{"compound": "monoclinic ZrY5N6", "space_group": "C2/m", "system": "O-on-N substitution (site 1 of 2), substitution level 1/18", "method": "r2SCAN+D3(BJ)", "electronic DOS in a window of about ±0.4 eV centered on the Fermi energy [states/eV per atom]": 0.152}
{"compound": "CoPt3", "space_group": "Pmmm", "system": "(110) surface, 4.4 Å film", "method": "DFT (PBEsol)", "net magnetization [μB per atom]": 0.74}
{"compound": "orthorhombic GaIn4B2As7", "space_group": "Imm2", "system": "Hg-on-In substitution (site 2 of 2), substitution level 1/8", "method": "r2SCAN meta-GGA", "lattice parameter a [Å]": 3.899, "length of lattice vector b [Å]": 28.50, "unit-cell parameter c [Å]": 5.702, "average distance from the impurity site to the 4 nearest atoms [Å]": 2.618, "lattice volume change on a per-atom basis [%]": -0.834}
{"compound": "trigonal Pd6BC", "space_group": "P312", "method": "LAK", "remark": "doubtful: it includes the strain energy of another functional's geometry", "formation energy referenced to the P6322 phases of Pd3B and Pd3C [meV per atom]": 0.037}
{"compound": "triclinic US2O9", "space_group": "P-1", "system": "N-on-O substitution (site 1 of 9), substitution level 1/18", "method": "DFT (PBEsol)", "net spin magnetic moment per cell [μB]": 1, "largest local magnetic moment (spin contribution) [μB]": 0.394}
{"compound": "monoclinic LuYLa2O6", "space_group": "P21/c", "system": "Mg-on-Lu substitution, substitution level 1/4", "method": "DFT (PBEsol)", "energy of substitution [eV]": 4.64}
{"compound": "monoclinic BiSn6Ni (110)", "space_group": "C2/m", "system": "10.3 Å thick", "method": "HSE06 hybrid DFT", "calculated bandgap energy [eV]": 0.00}
{"compound": "SrAl4O7", "space_group": "C2/c", "system": "Na substituting for Al (site 1 of 2), 1 in 8", "method": "DD-r2SCANH", "remark": "doubtful", "calculated largest Eg near the Fermi energy [eV]": 5.010, "experiment": "SrAl4O7 (C2/c): optical gap = 5.11 eV (powder, doped with 15% Dy3+, combustion synthesis, UV absorption)"}
{"compound": "Hf2CuGa2", "space_group": "P4/mbm", "system": "(100) surface, 9.5 Å film", "method": "DFT (PBEsol)", "surface energy σ [J/m²]": 2.12}
{"compound": "A15 Ta3Au", "space_group": "Pm-3n", "method": "r2SCAN+SOC", "electronic DOS in a window of about ±0.4 eV centered on the Fermi energy [states/eV per atom]": 1.020}
{"compound": "cubic WN2", "space_group": "Fd-3m", "system": "Mo-on-W substitution, substitution level 1/8", "method": "DFT-LDA", "remark": "doubtful: it includes the strain energy of another functional's geometry", "energy of substitution [eV]": 0.42}
{"compound": "rhombohedral AlZn3 (11-20)", "space_group": "R-3m", "system": "8.4 Å thick", "method": "SevenNet-0 (machine-learned potential)", "surface energy σ [J/m²]": 0.72}